orthorhombic HfZrN (Pmn2<sub>1</sub>) by r2SCAN => net magnetization 0.00 μB per atom
Mg2HgF6 (P-31m) by r2SCAN => ε(0) 7.1
gudmundite (FeSbS) by r2SCAN+rVV10 => elastic shear modulus 108 GPa, Young's modulus of elasticity 255 GPa
Mg5Cd6 (Cmmm) by r2SCAN => crystallographic density D<sub>x</sub> 5.57 g/cc, ΔE vs. competing phases 23 meV per atom, cohesive energy per atom 1.43 eV per atom, N(E<sub>F</sub>) 0.30 per eV per atom
monoclinic Na<sub>2</sub>MgSiO<sub>4</sub>(010) surface (Pc) by r2SCAN => ionization potential (IP) 5.10 eV
monoclinic Zr<sub>6</sub>N<sub>5</sub> (C2/m) by r2SCAN => ΔE vs. competing phases 24 meV per atom, cohesive energy per atom 7.05 eV per atom, N(E<sub>F</sub>) 0.35 per eV per atom
ZrOTe (P4/nmm) by HSE06+D3 => lattice thermal conductivity κ<sub>a</sub> at 300 K (Boltzmann transport, HSE06 hybrid functional) 15.58 W/m-K, bb component of the lattice thermal conductivity tensor at 300 K (BTE with HSE06 force constants) 15.58 W/m-K, lattice thermal conductivity along the c axis at 300 K (BTE, HSE06) 2.81 W/m-K, 4-phonon scattering normalised by total scattering for heat-transporting modes at 300 K (phonon Boltzmann equation, HSE06 hybrid DFT) 3.4 %, lattice thermal conductivity along the most conductive direction at 300 K from the Boltzmann transport equation with HSE06 15.58 W/m-K, HSE06 BTE mean free path Λ<sub>50</sub> at 50% thermal conductivity accumulation at 300 K 42.4 nm
rhombohedral ZnInAsS (R3m), temperature: 600, bands: hse06, carriers: holes, doping: 19 by strained cells' stresses (r2SCAN) => longitudinal modulus C<sub>L</sub> as entered in AMSET 101 GPa
tetradymite-type Hf2PTe2 (R-3m) by r2SCAN+rVV10 => crystallographic density D<sub>x</sub> 8.64 g/cc, ΔE vs. competing phases -7 meV per atom, cohesive energy per atom 5.56 eV per atom, N(E<sub>F</sub>) 0.29 per eV per atom
SnSiO3 (R-3) by HSE06+D3 => atomic volume 12.8 Å3/atom
Fe5Ge2 (C2/m), (111) surface by r2SCAN => work function φ 4.29 eV
orthorhombic ScNiH<sub>4</sub> (Cmc2<sub>1</sub>) by r2SCAN => atomic volume 7.1 Å3/atom
monoclinic KAu<sub>3</sub>In<sub>4</sub> (C2/m) by r2SCAN => calculated band-gap energy 0.00 eV
orthorhombic Sc<sub>3</sub>Ag<sub>4</sub>Zn<sub>2</sub> (Cccm) by r2SCAN+rVV10 => atomic volume 18.1 Å3/atom
tetragonal Ag<sub>2</sub>ZnGeTe<sub>4</sub> (I-4) by HSE06 => lattice thermal conductivity κ<sub>a</sub> at 300 K (Boltzmann transport, HSE06 hybrid functional) 1.56 W/m-K, bb component of the lattice thermal conductivity tensor at 300 K (BTE with HSE06 force constants) 1.56 W/m-K, lattice thermal conductivity along the c axis at 300 K (BTE, HSE06) 1.58 W/m-K, HSE06 BTE mean free path Λ<sub>50</sub> at 50% thermal conductivity accumulation at 300 K 78.7 nm, κ<sub>L</sub>,avg (300 K, isotopically pure, BTE, HSE06) 1.58 W/m-K, 4-phonon scattering normalised by total scattering for heat-transporting modes at 300 K (phonon Boltzmann equation, HSE06 hybrid DFT) 22.2 %
ZnInPS (R3m) by r2SCAN => formation enthalpy -0.61 eV per atom